{"compound": "Rh4As4TeSe3", "space_group": "R3", "method": "DFT (r2SCAN)", "bulk elastic modulus [GPa]": 138}